{"formula": "NaBaAs", "sg": "P6̄m2, hexagonal", "xc": "LDA", "ΔH_f [eV atom⁻¹]": -0.75}
{"formula": "CaNiSi₃", "sg": "I4mm, tetragonal", "xc": "MS0", "remark": "doubtful: it includes the strain energy of another functional's geometry", "ΔH_f [eV atom⁻¹]": -0.30}
{"formula": "Si₄S₇O", "sg": "P1, triclinic", "xc": "LDA", "remark": "doubtful: it includes the strain energy of another functional's geometry", "ΔH_f [eV atom⁻¹]": -0.94}
{"formula": "AuSnAs", "sg": "R3m, rhombohedral", "xc": "RPA@r²SCAN", "ΔH_f [eV atom⁻¹]": 0.03}